* Al12Ca2Pt7 in P-6, hexagonal: r²SCAN interband ε2 (3 eV) 12, interband ε2 (5 eV) 7.3
* B2CaCoNi in I-4m2, tetragonal: r²SCAN interband ε2 (0.5 eV) 31, interband ε2 (0.75 eV) 20, interband ε2 (1 eV) 15, interband ε2 (1.25 eV) 16, interband ε2 (1.5 eV) 22, interband ε2 (2 eV) 14
* FeNi9Ge2 in P4/mmm: r²SCAN interband ε2 (3 eV) 11, interband ε2 (5 eV) 7.0
* Zr4ZnAlC2 in P-6m2: r²SCAN interband ε2 (0.5 eV) 36, interband ε2 (0.75 eV) 30, interband ε2 (1 eV) 31, interband ε2 (1.25 eV) 24, interband ε2 (1.5 eV) 16, interband ε2 (2 eV) 10
* SbSe3Sn in R3m, rhombohedral: r²SCAN+rVV10 interband ε2 (0.5 eV) 6.3, interband ε2 (0.75 eV) 31, interband ε2 (1 eV) 14, interband ε2 (1.25 eV) 4.6, interband ε2 (1.5 eV) 4.0, interband ε2 (2 eV) 22
* Au4Ba2GaSn3 in P-4m2, tetragonal: r²SCAN interband ε2 (0.5 eV) 44, interband ε2 (0.75 eV) 30, interband ε2 (1 eV) 22, interband ε2 (1.25 eV) 21, interband ε2 (1.5 eV) 22, interband ε2 (2 eV) 17
* Au3InPd3 in R-3m, rhombohedral: r²SCAN interband ε2 (0.5 eV) 50, interband ε2 (0.75 eV) 61, interband ε2 (1 eV) 50, interband ε2 (1.25 eV) 30, interband ε2 (1.5 eV) 22, interband ε2 (2 eV) 16
* Nb3Ni2Ta in Fmm2, orthorhombic: r²SCAN interband ε2 (3 eV) 19, interband ε2 (5 eV) 11
* Nb2PdZr2 in I4/mmm, tetragonal: r²SCAN interband ε2 (3 eV) 15, interband ε2 (5 eV) 14
* Y6CuTe5 in C2/m: r²SCAN+rVV10 interband ε2 (0.5 eV) 23, interband ε2 (0.75 eV) 21, interband ε2 (1 eV) 19, interband ε2 (1.25 eV) 13, interband ε2 (1.5 eV) 8.4, interband ε2 (2 eV) 5.6
* B4Eu2Rh5 in Fmmm, orthorhombic: r²SCAN interband ε2 (3 eV) 10, interband ε2 (5 eV) 7.9
* Mg2NRh6 in Fm-3m, cubic: r²SCAN interband ε2 (3 eV) 11, interband ε2 (5 eV) 7.4